r2SCAN+D3(BJ) gives I substituting for Te (site 2 of 2) in TeS in P212121 (1 in 16) a ⟨d⟩ from the doped site to its 2 NNs of 3.080 Å and a ΔV/V (per-atom volumes) of -2.974 %.
r2SCAN gives Sn_{Al} (8-fold site) in Sc₃Co₂Al₄ in P6̄ (1 of 12 replaced) (remark: doubtful: the cells may be in different spin or electronic states, so their differences needn't come from the stated change) a ⟨d⟩ from the doped site to its 2 NNs of 2.652 Å.
r2SCAN+rVV10 predicts that O_{F} (site 3 of 3) in Ge₂ZrF₈ in C2/m (1 of 32 replaced) (remark: doubtful: the cells may differ in a second way, such as a distortion that only some of them made, so their differences needn't come from the stated change) has a ⟨d⟩ from the doped site to its 2 NNs of 1.866 Å and a ΔV/V (per-atom volumes) of -2.875 %.
HSE06 predicts that Cl_{O} (site 4 of 4) in Cs₂V₅O₁₃ in I4mm (1 of 26 replaced) (remark: doubtful: a label or description may not fit the structure that was computed) has a ⟨d⟩ from the doped site to its 2 NNs of 2.672 Å.
PBEsol predicts that Br_{F} (2-fold site) in YbF₃ in Pnma (1 of 24 replaced) (remark: doubtful: a label or description may not fit the structure that was computed) has a ⟨d⟩ from the doped site to its 2 NNs of 2.600 Å.
HSE06 predicts that Cl substituting for Se (site 2 of 3) in Rb2Sb2SSe3 in P1 (1 in 12) (remark: doubtful: a label or description may not fit the structure that was computed) has a ⟨d⟩ from the doped site to its 2 NNs of 3.193 Å.
HSE06 predicts that Cl_{Mg} in MgC₂ in P4₂/mnm (1 of 16 replaced) (remark: doubtful: the cell's symmetry or starting geometry may have kept it from a lower structure) has a ⟨d⟩ from the doped site to its 2 NNs of 2.000 Å.
HSE06 gives O_{F} in LiScTl₂F₆ in Fm3̄m (1 of 18 replaced) a ⟨d⟩ from the doped site to its 2 NNs of 2.171 Å and a ΔV/V (per-atom volumes) of 0.584 %.